First-principles data

r²SCAN with half a core hole gives an O atom (neighbours Ga at 1.80 Å (which has 4 O), Ga at 2.03 Å (3 O), In at 2.11 Å (5 O); 3.17 Å from the defect) at an O vacancy (charge 0; the missing O was bonded to 1 In and 3 Ga; nearest metals Ga at 1.5 Å, Ga at 2.0 Å, Ga at 2.4 Å, In at 2.5 Å and Ga at 3.2 Å) in amorphous phase of In-Ga-Zn-O with 1:4:1 cation stoichiometry (1 eV broadening, energy scale calibrated to ZnO's measured peak) (remark: not checked against measurements; a learned potential made the glass) a peak cross-section of the O K-edge absorption (1st of 3 peaks) of 0.76 Mb, a peak cross-section of the O K-edge absorption (2nd of 3 peaks) of 1.13 Mb and a peak cross-section of the O K-edge absorption (3rd of 3 peaks) of 0.46 Mb.

r²SCAN with a full core hole predicts that an O atom (neighbours Zn at 1.86 Å (which has 4 O), In at 2.09 Å (5 O), In at 2.09 Å (6 O)) in a-InZnO (In:Zn = 2:1) (defect-free, quenched sample 6, 1 eV broadening, energy scale calibrated to ZnO's measured peak) (remark: not checked against measurements; a learned potential made the glass) has a peak cross-section of the O K-edge absorption (1st of 4 peaks) of 0.93 Mb, a peak cross-section of the O K-edge absorption (2nd of 4 peaks) of 0.54 Mb, a peak cross-section of the O K-edge absorption (3rd of 4 peaks) of 0.60 Mb and a peak cross-section of the O K-edge absorption (4th of 4 peaks) of 0.41 Mb.